Pt2Sn3 in P63/mmc, neutral Sn vacancy, Sn-rich / DFT-r2SCAN / defect formation energy: 1.16 eV
BiInO₂ in R3̄m, #166, neutral vacant indium site (Va_In), In-rich regime / r2SCAN+rVV10 / defect formation energy: 3.45 eV
BaGa(BO₃)F₂ in P6₃/m, #176, neutral vacant oxygen site (Va_O), O-rich regime / DFT-r2SCAN / defect formation energy: 5.42 eV
Mo3S4 in R-3, neutral S vacancy, S-rich / DFT-r2SCAN / defect formation energy: 2.74 eV
Mg₂Fe₂Ge₂N in C2/m, #12, neutral vacant nitrogen site (Va_N), N-rich regime / DFT-r2SCAN / defect formation energy: 2.42 eV
AlIr₂O₆ in P321, #150, neutral vacant oxygen site (Va_O), O-rich regime / DFT-r2SCAN / defect formation energy: 3.91 eV
La₂MgTiO₆ in P2₁/c, #14, neutral vacant oxygen site (Va_O), O-rich regime / DFT-r2SCAN / defect formation energy: 6.52 eV
chalcopyrite CuAlTe₂, neutral vacant tellurium site (Va_Te), Te-rich regime / r2SCAN+rVV10 / defect formation energy: 3.23 eV